First-principles data

cristobalite-like germanium diselenide (space group I-42d, No. 122), electron transport | PBEsol on HSE06 bands + SOC | drift mobility along the a axis at room temperature: 31 cm² V⁻¹ s⁻¹ | 300 K charge-carrier drift mobility parallel to the c-axis: 41 cm² V⁻¹ s⁻¹